First-principles data

According to r²SCAN, Cu substituting for Si at the Σ3 (112)[1-10] symmetric tilt grain boundary in fluorite CoSi2 (0.96 solute atoms per nm²) has a shortest Cu-Si distance of 2.36 Å, a shortest Cu-Co distance of 2.43 Å, a Bader charge of the Cu solute of 0.01 e and an expansion normal to the boundary, relative to the clean one of -0.02 Å.